- MgNi3B (Pm-3m): HSE06 density of states within about 0.2 eV of the Fermi level 0.578 states/eV per atom
- ZrNb3C3 (R3m), at p = 3 GPa: PBEsol (remark: doubtful: the average over energy may be far from the value at the Fermi level itself, and can even change the other way) density of states within about 0.2 eV of the Fermi level 0.599 states/eV per atom
- TaSiP (P4/nmm): WC density of states within about 0.2 eV of the Fermi level 0.233 states/eV per atom
- Mg3Zr (Cmmm): BLYP formation energy 0.03 eV/atom
- copper(II) metavanadate (P-1), uniaxial strain ε = +1% along [001]: PBEsol+SOC net magnetic moment 0.11 μB/atom
- Mo4InC2As (P-6m2), lattice parameters set to V4InC2As values: r2SCAN density of states within about 0.2 eV of the Fermi level 0.518 states/eV per atom
- TaNi3 (Pm-3m): r2SCAN density 12.22 g/cm³, mean distance to the nearest neighbour 2.579 Å, lattice constant a 3.647 Å, mean distance from the Ni site to its 12 nearest neighbours 2.579 Å
- AlSbSiSe (P3m1): rev-vdW-DF2 lowest optical phonon at the zone centre (negative if imaginary) 56.78 cm⁻¹
- Cu4Sn (I4/m): PET-MAD-S 1.6 (machine-learned potential) volume 13.6 Å³/atom
- Mg3ZnNi2In3 (P-62m): optPBE-vdW volume 18.3 Å³/atom
- Sr2Zn (I4/mcm): HSE06 density of states within about 0.2 eV of the Fermi level 0.829 states/eV per atom
- B2 PdAl, biaxially strained by +2.4% in the (001) plane: HSE06 (remark: doubtful: the k-mesh, or the interpolation on it, may be too coarse) energy relative to the unstrained cell 10.88 meV/atom, mean in-plane stress, positive in tension 4.609 GPa
- Cs2AsNO6 (Pmm2): r2SCAN mean electronic relative permittivity 2.545, long-wavelength refractive index (mean over directions) 1.595
- PbCd2ZnSe4 (Pm): B1WC calculated band gap 1.35 eV
- MoSn2 (I4/mcm): OFR2 density of states within about 0.2 eV of the Fermi level 0.453 states/eV per atom
- Hg2GeTe4 (I-4): r2SCAN+rVV10 (remark: doubtful: it includes the strain energy of another functional's geometry) formation energy -0.12 eV/atom
- Cu2Ga2S5 (P-3m1), on the lattice of Mn2Ga2S5: PBEsol+DMFT calculated band gap 0.00 eV
- La2NiZn (Amm2), at p = 6 GPa: PBEsol calculated band gap 0.00 eV
- TaRu2Ge (Fm-3m): HSE06 volume 14.5 Å³/atom
- PbSi3Ge8 (P1): PET-OMat-S (machine-learned potential) transverse speed of sound in a polycrystal 2.822 km/s, elastic Debye temperature 321.5 K
- Ca2RuN2 (I4/mmm): PBEsol+DMFT largest lasting moment of a d shell in the paramagnet 0.305 μB, largest instantaneous moment of a d shell 1.472 μB, mass enhancement of the quasiparticles 1.247
- SrNiO3 (P63mc): PBEsol formation energy -1.76 eV/atom
- K4NiSb2S8 (P-1): WC calculated band gap 0.95 eV
- ordered Sn0.5Ge0.5SSe (C2/m): r2SCAN+D3(BJ) volume 23.0 Å³/atom